Simulation summary

w-AlN, H_i-Li_Al associate, charge -1, C3v symmetry, local vibrational mode: the 2nd highest of 2, mostly of atoms other than the defect's H and Li, in a phonon gap by r2SCAN meta-GGA → squared amplitude of the normalised mass-weighted eigenvector on one N atom at a distance of 2.36 Å from the defect Li 0.14, fractional contribution to the mode's kinetic energy from the largest contributor of 3 nitrogen atoms 1.92 Å from the defect's lithium 0.09, proportion of the vibrational mode's kinetic energy carried by an N neighbour 1.92 Å away from the Li of the defect (2nd greatest share of 3 such neighbours) 0.07, mode kinetic energy fraction on N at 1.92 Å from the defect Li atom (3rd highest value among 3 such neighbors) 0.06, fractional contribution to the mode's kinetic energy from the largest contributor of 3 aluminum atoms 2.57 Å from the defect's lithium 0.03, squared amplitude of the normalised mass-weighted eigenvector on one N atom at a distance of 1.01 Å from the defect H 0.03
wurtzite GaN (P63mc), Ca on Ga's site next to interstitial Be, charge +1, C1 but nearly Cs symmetry, local vibrational mode: the 6th highest of 9 found about its light atoms, in a phonon gap by r2SCAN meta-GGA (remark: further local modes may be missing) → fractional contribution of a nearby nitrogen atom to the kinetic energy of the mode (lesser of 2 such contributions) 0.04
alpha-Al2O3 (R-3c), C on Al's site next to a vacancy of Al, charge +2, C1 but nearly C3 symmetry, local vibrational mode: the 3rd highest of 3, mostly of atoms other than the defect's C by r2SCAN meta-GGA (remark: the ground state's spin is unsure) → fractional contribution to the mode's kinetic energy from the largest contributor of 3 oxygen atoms 1.29 Å from the defect's carbon 0.33, proportion of the vibrational mode's kinetic energy carried by an O neighbour 1.29 Å away from the C of the defect (2nd greatest share of 3 such neighbours) 0.33, mode kinetic energy fraction on O at 1.29 Å from the defect C atom (3rd highest value among 3 such neighbors) 0.33
C (#227), C_i-C_i associate, charge -1, C1 symmetry, local vibrational mode: the 7th highest of 9 found about its light atoms by r2SCAN meta-GGA → mode kinetic-energy fraction on the defect's C with the larger nearest C-C separation 0.22, modal KE fraction (nearby C, higher value of 2) 0.16, fractional contribution of a nearby carbon atom to the kinetic energy of the mode (lesser of 2 such contributions) 0.14, fraction of the mode's kinetic energy on one C atom 1.42 Å from the defect C atom 0.10, fraction of the mode's kinetic energy on one C atom 1.43 Å from the defect C atom 0.08, angle between the vibrational displacement and a ⟨100⟩ direction for the defect's C with the longer distance to its nearest C 20 degrees